Y4SnSbS2 (P2/m) by r²SCAN → unit cell dimension a 7.208 Å, b 4.166 Å, lattice constant c 7.235 Å, density ρ 5.352 g/cm3, mean distance to the closest neighbouring atom 2.911 Å, lattice angle β of the conventional cell 109.5 °